Computed values

LiF2H (R-3m), +4.5% biaxial strain in the (11-20) plane, other dimensions held by GW (G0W0@PBEsol) -> calculated band gap 12.17 eV
C2H8ClN5O (P-1, no. 2), uniaxial strain ε = -4.5% along [001] by r²SCAN+D4 -> energy relative to the unstrained cell 1.962 meV/atom, uniaxial stress, positive in tension -0.965 GPa
NiPd2PtGe4 (Pm, no. 6), uniaxial strain ε = +4.5% along [001] by PET-OMat-S (machine-learned potential) -> volume 16.2 Å³ per atom
kesterite-type CZGS by TASK -> hole mass (harmonic mean over directions) 0.740 m_e